Simulation summary

With PBE, we obtain for B2 NiMn (space group Pm-3m) a lattice constant a of 2.918 Å, a density of 7.593 g/cm³, a mean distance to the nearest neighbour of 2.527 Å and a shortest distance between two atoms of 2.527 Å. In the lab, it shows a = 2.97 Å (β, cubic, powder, precipitate isolated from aged Fe-Ni-Mn martensite, X-ray diffraction).